Compound, Space group, Functional, Conduction-band effective mass [m₀]
SnPbBr2I2, Pm, DFT-r2SCAN, 0.45